First-principles data

With HISS, we obtain for CuVO₃ in Cmcm, #63 (remark: doubtful) a calculated bandgap energy of 2.03 eV.
Calculations on CaAl₂Te₄ in I422, #97 with HSE06 yield a calculated bandgap energy of 2.07 eV.
With HSE06, we obtain for Mn₅HgS₂Te₄ in P3m1, #156 (remark: not the ground state) a calculated bandgap energy of 0.90 eV.
Calculations on LaNiSb in F-43m (on the lattice of LuNiSb) with HSE06 yield a calculated bandgap energy of 0.84 eV.
Calculations on Mg₂OS in Pmmn, #59 (biaxial ε_∥ = +0.8%, (001) plane) with HSE06 yield a calculated bandgap energy of 4.37 eV.
Calculations on NbVFe in Imma, #74 ((010)-plane biaxial strain: +2.4%, cell clamped out of plane) with MS0 yield a calculated bandgap energy of 0.00 eV.
With HSE06, we obtain for B1 BaO (biaxial ε_∥ = +1%, (001) plane) a calculated bandgap energy of 3.21 eV. Experimentally, unstrained BaO (rocksalt, Fm-3m) has a band gap of 4.0 eV.
With LDA (VWN), we obtain for NaBeSb in P6̄m2, #187 (remark: doubtful: the gap is so narrow that the bands may be crossed or inverted) a calculated bandgap energy of 0.02 eV.